First-principles data

1. low-density non-crystalline InGaZnO$_4$ (mass density 5.24 g/cm³), O atom (bonded to 1 In, 1 Ga and 1 Zn at 1.80 to 2.10 Å), melt-quench model no. 2, without defects: DFT-r2SCAN (remark: such values missed their lab check; a learned potential made the glass) ¹⁷O quadrupolar coupling constant C_Q 4.80 MHz, asymmetry parameter η of the electric field gradient tensor 0.87